First-principles data

Compound & Space group & Case & Functional & Remark & Initial-state O 1s core-level shift ΔE$_{B}$ with respect to the perfect crystal for the atom at 0.9 Å from the defect centre [eV] & Initial-state O 1s core-level shift ΔE$_{B}$ with respect to the perfect crystal for the atom at 2.3 Å from the defect centre [eV] & Initial-state O 1s core-level shift ΔE$_{B}$ with respect to the perfect crystal for the atom at 2.5 Å from the defect centre [eV] & Initial-state ΔE$_{B}$(O 1s), defective minus perfect crystal, for a single atom 2.7 Å from the defect centre (lower signed value of 2 site types there) [eV] & Initial-state ΔE$_{B}$(O 1s) w.r.t. perfect crystal (one atom at r = 2.7 Å from defect center, higher-valued of 2 site types at this r) [eV] & Initial-state O 1s core-level shift ΔE$_{B}$ with respect to the perfect crystal for the atom at 2.8 Å from the defect centre [eV] \\
\hline
α-quartz SiO$_{2}$ & P3$_{2}$21 & silicon–oxygen divacancy, charge state 0 & r²SCAN & such values missed their lab check; the pair came apart as it relaxed & 0.15 & 1.64 & 0.19 & -0.07 & 1.55 & -0.28 \\